{"formula": "rhombohedral ordered In0.5Al0.5GaO3", "sg": "R3, No. 146", "case": "Pb_{In} center, 1 out of 4", "xc": "PBE", "net spin magnetic moment per cell [μ_B]": 0.926, "maximum spin magnetic moment on a single atom [μ_B]": 0.132}
{"formula": "tetragonal Al2 As4 B1 Ga1", "sg": "P-42m, No. 111", "xc": "PET-MAD-S 1.6 (machine-learned potential)", "longitudinal sound velocity vl (polycrystalline) [km s⁻¹]": 5.803, "transverse wave speed cT in a polycrystalline solid [km s⁻¹]": 3.469, "Debye temperature from elastic constants [K]": 418.8}